DFT results

Q: What does r2SCAN give for Ca₂Cu₁₅Zn₂ [R-3m]?
A: The ρλ along the worst axis is 12.0 ×10⁻¹⁶ Ω m².

Q: What does r2SCAN give for Al₇Mg₂Sr₃ [R-3m]?
A: The ρλ along the worst axis is 25.0 ×10⁻¹⁶ Ω m².

Task: estimate the r2SCAN result for Au₆GaMn₂ [P4₂/mnm].
Answer: ρλ along the worst axis 15.7 ×10⁻¹⁶ Ω m² and spin polarization of the current 42 %

Task: estimate the r2SCAN result for Al₃Ge₄Pr₂ [Cmce].
Answer: ρλ along the worst axis 54.2 ×10⁻¹⁶ Ω m²

Task: estimate the r2SCAN result for AgBa₂Ga₃Pd₄ [P-4m2].
Answer: ρλ along the worst axis 30.6 ×10⁻¹⁶ Ω m²

Q: What does r2SCAN give for B₃MoTa [Cmcm]?
A: The ρλ along the worst axis is 23.8 ×10⁻¹⁶ Ω m².

Q: What does r2SCAN give for Co₅Zn₃ [Cmmm]?
A: The ρλ along the worst axis is 13.7 ×10⁻¹⁶ Ω m² and the spin polarization of the current is 78 %.

Task: estimate the r2SCAN result for RhCu3Ga3 [P63/m].
Answer: ρλ along the worst axis 16.3 ×10⁻¹⁶ Ω m²